| crystal | symmetry | system | lab value | method | remark | result |
|---|---|---|---|---|---|---|
| CdY2Cu2 | P4/mbm | on the lattice of MgY2Cu2 | - | vdW-DF2 | - | electronic DOS in a window of about ±0.2 eV centered on the Fermi energy 0.990 states/eV per atom |
| moissanite-6H (carborundum) | - | +2.25% shear strain between [1-100] and [11-20] | unstrained SiC (α, 6H, P63mc): refractive index = 2.67 | B3PW91 | - | photon energy at which the absorption coefficient reaches 10 μm⁻¹ 5.876 eV; power reflection coefficient at 589 nm 18.27 %; index of refraction at 589 nm 2.493; optical constant k at λ = 589 nm 0.000; index of refraction at 193 nm 3.499; optical constant k at λ = 193 nm 0.289 |
| alpha-vanadia | Pmmn | +4.5% shear strain between [001] and [010] | - | LDA | - | electron effective mass 2.56 m_e |
| zirconium manganese germanide (ZrMnGe) | I4/mmm | +1.5% uniaxial strain along [001] | - | SCAN | doubtful | average volume per atom 16.5 Å³ per atom |